According to r2SCAN+rVV10, NbPo₂ [C2/m, monoclinic] has a ρ_calc of 9.75 g/cm3, an energy relative to the most stable decomposition products of -44 meV per atom, an E_coh of 4.14 eV per atom and a DOS at EF of 0.42 per eV per atom.

At the DFT-r2SCAN level, PdAu₂(010) surface [Immm, orthorhombic] shows a work function φ of 5.18 eV.

At the DFT-r2SCAN level, Hf2Co [Fd-3m] shows an E_f of -0.19 eV per atom.

At the DFT-r2SCAN level, Ca₂Cd₁₅Al₂Si₆O₃₂ [P-1, triclinic] shows a bulk modulus K of 76 GPa.

According to DFT-r2SCAN, the (001) surface of RbK2NaMg6Sn2O12 [C2/m] has a semilocal ionization energy of 1.19 eV and an electron affinity (semilocal DFT) of -2.84 eV.

In the lab, MnO2 (tetragonal, P42/mnm) shows a density of 5.08 g/cm³ (298 K). According to r2SCAN+U, manganese(IV) oxide [Pnnm, orthorhombic] has a ρ_calc of 4.70 g/cm3 and an energy relative to the most stable decomposition products of 22 meV per atom.

According to r2SCAN+rVV10, BaZn3S4 [P3121] has an E_f of -1.31 eV per atom.

According to r2SCAN+rVV10, CsScTe₄ [I4₁/a, tetragonal] has a ρ_calc of 4.60 g/cm3, an energy relative to the most stable decomposition products of 252 meV per atom and an E_coh of 3.26 eV per atom.

According to DFT-r2SCAN, Ca4H5(NH)(NH2) [Cm] has a high-frequency dielectric constant ε∞ (r2SCAN) of 3.61.

According to r2SCAN+rVV10, against HSE06's band edges, the hydrogen interstitial in CuBS₂ [Pna2₁, orthorhombic] has a donor level below the CBM of 2.24 eV, an energy of the defect's acceptor level (E_VBM = 0) of 1.06 eV and a trap depth of the deepest defect level, relative to the nearest band edge of 1.06 eV.

According to RPBE, Rh₅IrSe₈(100) surface [P2, monoclinic] (slab: large) has a H adsorption energy (RPBE) of -0.25 eV, a S adsorption energy (RPBE) of -0.78 eV and a hydrogen adsorption energy minus sulfur adsorption energy calculated with the RPBE functional of 0.54 eV.

According to r2SCAN+rVV10, KLaTi₂Bi₂O₂ [P4/nmm, tetragonal] has a bulk modulus K of 46 GPa.

At the DFT-HSE06 level, Bi12RhTa2ReO28 [P1] shows a calculated energy band gap of 1.95 eV.

At the r2SCAN+U level, CsBa₇Cu₄(AsO₄)₇(SO₄) [Pm, monoclinic] shows a max. atomic moment of 0.70 Bohr magnetons, a μ_0M_s of 0.00 T and an energy by which FM order is favored over the best competing order of -9.8 meV per magnetic atom.

At the DFT-r2SCAN level, Ba₃YIn₂O₄ [P-42m, tetragonal] shows a net magnetization of 0.00 μ_B/atom.

At the DFT-r2SCAN level, NaAlGe [P4/nmm, tetragonal] shows a rigidity modulus of 26 GPa and an elastic modulus (E) of 66 GPa.